Computed values

With r²SCAN+rVV10, we obtain for tetragonal NaCsSe (#129) an effective mass of electrons of 0.27 m_e.

Calculations on the praseodymium hafnium fluoride PrHf$_{3}$F$_{15}$ (R3m) with DFT (r2SCAN) yield an E(VB) − E(VB−1) of 0.03 eV.

Calculations on MgGaAlO4 (P4122) with DFT (r2SCAN) yield an average atomic basin volume of magnesium from Bader analysis of 4.3 Å^3, an average atomic basin volume of gallium from Bader analysis of 8.6 Å^3, an average atomic basin volume of aluminum from Bader analysis of 3.2 Å^3 and an average atomic basin volume of oxygen from Bader analysis of 12.8 Å^3.

With DFT (r2SCAN), we obtain for monoclinic Nb$_3$Ca$_2$Ge$_4$ (#14) an electric field gradient (EFG) V$_{zz}$ at calcium nuclei of 1.45 ×10²¹ V/m², an asymmetry parameter of the electric field gradient at Ca of 0.68, a magnitude of C$_Q$(Ca) of 1.43 MHz and a highest ν$_{NQR}$(Ca) of 0.291 MHz.

Calculations on KAgVBr6 (C2) with r²SCAN+U+rVV10 yield an effective mass of electrons along the crystallographic b axis of 5.4 m_e and an electron effective mass m* parallel to the reciprocal axis a* of 14 m_e.

Calculations on orthorhombic Gd$_3$IO$_8$ (#63) with DFT (r2SCAN) yield a magnetization M of 0.0 μB per atom.

With r²SCAN+rVV10, we obtain for rhombohedral PaHCl (#166) an abs. cross section per particle volume (small sphere in water, 400–700 nm) of 18 μm²/μm³ and an abs. cross section per particle volume (small sphere in water, 700–1350 nm) of 7.5 μm²/μm³.

With DFT (r2SCAN), we obtain for tetragonal Ga$_2$InMg$_9$ (#123) an abs. cross section per particle volume (small sphere in water, 400–700 nm) of 7.7 μm²/μm³ and an abs. cross section per particle volume (small sphere in water, 700–1350 nm) of 2.0 μm²/μm³.

With DFT (r2SCAN), we obtain for Fr2AgCmF6 (Fm-3m) a Cm-site μ$_{spin}$ magnitude (incl. SO coupling) of 6.16 μ_B and a total spin magnetization with SOC of 6.83 μB per formula unit.

Calculations on TiNiSi-type PdYbSb with DFT (r2SCAN) yield a formation energy from the elements of -1.1 eV per atom.

Calculations on ZrVCr (Imma) with DFT (r2SCAN) yield a magnetization M of 0.0 μB per atom.

Calculations on CsLiSiAs2 (Cmme) with r²SCAN+rVV10 yield a volume of 28 A^3/atom.

With r²SCAN+rVV10 shifted to the HSE06 gap, we obtain for trigonal PmSrKBr$_6$ (#163) a long-wavelength refractive index of 1.73, an electronic dielectric constant of 3.00, a refractive index at a wavelength of 589 nm of 1.76, a zero-frequency electronic birefringence Δn(0) of 0.016, a refractive-index anisotropy at 589 nm of 0.017 and a constringence of 31.

With r²SCAN+rVV10 shifted to the HSE06 gap, we obtain for trigonal NaCsSbCl$_6$ (#149) a calculated onset energy in excess of the band gap E$_g$ of 0.05 eV, a direct absorption onset at α = 10 μm⁻¹ of 3.18 eV, a direct-transition absorption coefficient α(589 nm) of 0.00 per μm and a limiting efficiency of a 0.5-micrometre-thick solar cell based on the direct absorption spectrum of 3.5 %.

With DFT (r2SCAN), we obtain for Gd2YN3 (P-3m1) a mean atoms-in-molecules (AIM) charge on Gd of 1.84 e, a mean atoms-in-molecules (AIM) charge on Y of 1.97 e and a mean atoms-in-molecules (AIM) charge on N of -1.89 e.

Calculations on orthorhombic GaNaTeS (#24) with r²SCAN+rVV10 yield an E(VB) − E(VB−1) of 0.30 eV.

Calculations on L12 Ir$_3$Hf with DFT (r2SCAN) yield a Fermi-level DOS including spin-orbit effects of 0.67 per eV per atom and a spin-orbit-corrected cohesive energy E$_{coh}$ of 7.14 eV per atom.

Calculations on rhombohedral MnNa$_2$GeCl$_6$ (#146) with r²SCAN+U yield an E(VB) − E(VB−1) in the spin channel of the valence-band maximum of 0.19 eV.

With DFT (r2SCAN), we obtain for trigonal Y$_3$SbS$_2$ (#164) a 4d orbital population per Y atom (occupied states) of 2.1, a 5s orbital population per Sb atom (occupied states) of 1.5, a centroid of the occupied Sb 5s PDOS (E$_F$ = 0) of -9.81 eV, a 5p orbital population per Sb atom (occupied states) of 3.9, a centroid of the occupied Sb 5p PDOS (E$_F$ = 0) of -2.86 eV and a 3p orbital population per S atom (occupied states) of 4.7.

Calculations on monoclinic PuLa$_2$Ba$_3$Te$_6$ (#12) with r²SCAN+rVV10 yield a resistivity × MFP, worst axis of 35.1 ×10⁻¹⁶ Ω m² and a spin polarization of the current of -10 %.

With DFT (r2SCAN), we obtain for triclinic Pb$_2$Cu$_7$As$_6$O$_{24}$ (#2) an As–O nearest-neighbor distance of 1.67 angstrom, a Cu–O nearest-neighbor distance of 1.91 angstrom and a Pb–O nearest-neighbor distance of 2.48 angstrom.

With DFT (r2SCAN), we obtain for trigonal Mg$_5$CaP$_4$ (#164) a ratio of bulk to shear moduli (K/G) of 1.74, a P-wave velocity V$_P$ of 6.96 km s⁻¹, a transverse acoustic velocity of 3.97 km s⁻¹, a mean sound speed of 4.42 km s⁻¹, a Debye temp. of 481 K and a κ$_L$,min of 1.1 W/(m K).

With DFT (r2SCAN), we obtain for orthorhombic Al$_2$GaFe$_3$ (#47) an average atomic basin volume of iron from Bader analysis of 15.7 Å^3, an average atomic basin volume of gallium from Bader analysis of 13.7 Å^3 and an average atomic basin volume of aluminum from Bader analysis of 7.5 Å^3.

Calculations on orthorhombic PtMo$_3$B$_3$ (#63) with DFT (r2SCAN) yield a mean atoms-in-molecules (AIM) charge on Mo of 0.85 e, a mean atoms-in-molecules (AIM) charge on Pt of -0.99 e and a mean atoms-in-molecules (AIM) charge on B of -0.52 e.